First-principles data

With MVS, we obtain for FeN4 (P-1) a density of states within about 0.2 eV of the Fermi energy of 0.267 states/eV per atom and a highest spin moment of any atom of 0.002 Bohr magnetons.

Calculations on Pd4Al(0 0 1) surface (P213) (6.6 Å film) with r2SCAN yield a density of states within about 0.2 eV of the Fermi energy of 0.560 states/eV per atom.

Calculations on LaGa3 (C2/m) with r2SCAN+SOC yield a density of states within about 0.2 eV of the Fermi energy of 0.209 states/eV per atom.

With HSE06, we obtain for TiPd5Cu2 (I4/mmm) a density of states within about 0.2 eV of the Fermi energy of 0.264 states/eV per atom.

Calculations on TiCoGa2(0 0 1) surface (Cmcm) (9.2 Å film) with PBEsol yield a density of states within about 0.2 eV of the Fermi energy of 0.479 states/eV per atom.

With HSE06, we obtain for the (100) surface of CaMg2Zn9 (C2/m) (8.5 Å film) a density of states within about 0.2 eV of the Fermi energy of 0.304 states/eV per atom.

Calculations on HfZrGa2 (I41md) with LDA yield a density of states within about 0.2 eV of the Fermi energy of 0.531 states/eV per atom.

With r2SCAN, we obtain for the (11-20) surface of Ti2AlC (R3m) (9.1 Å film) a density of states within about 0.2 eV of the Fermi energy of 0.696 states/eV per atom.

With HSE06+D3(BJ), we obtain for a sheet of GeSeTe (C2/m) (2 layers) a density of states within about 0.2 eV of the Fermi energy of 0.370 states/eV per atom.

Calculations on NiCuF6(11-20) surface (R-3) (7.3 Å film) with PBEsol (remark: doubtful) yield a density of states within about 0.2 eV of the Fermi energy of 0.420 states/eV per atom, a degree of spin polarisation around EF of -24.43 % and a highest spin moment of any atom of 1.654 Bohr magnetons.

Calculations on a (100) film of BaPt2Ga2 (about 9 Å thick) with PBEsol yield a density of states within about 0.2 eV of the Fermi energy of 0.461 states/eV per atom.

Calculations on a sheet of MnCoSe2 (P-4m2) (4 layers) with LDA (remark: doubtful) yield a density of states within about 0.2 eV of the Fermi energy of 1.020 states/eV per atom, a degree of spin polarisation around EF of -41.64 % and a highest spin moment of any atom of 2.034 Bohr magnetons.

Calculations on Mg4In5Ga(1 1 0) surface (P4/mmm) (9.1 Å film) with PBEsol yield a density of states within about 0.2 eV of the Fermi energy of 0.453 states/eV per atom.

With PBEsol, we obtain for CoNiAl3(0 1 0) surface (Imm2) (3.6 Å film) a density of states within about 0.2 eV of the Fermi energy of 0.740 states/eV per atom, a degree of spin polarisation around EF of -1.19 % and a highest spin moment of any atom of 0.933 Bohr magnetons.

With r2SCAN, we obtain for the (0001) surface of Ti3AsSe3 (P63/m) (8.8 Å film) a density of states within about 0.2 eV of the Fermi energy of 1.042 states/eV per atom.

Calculations on YTi2Al4(1 0 0) surface (I4/mmm) (3.4 Å film) with r2SCAN yield a density of states within about 0.2 eV of the Fermi energy of 1.310 states/eV per atom.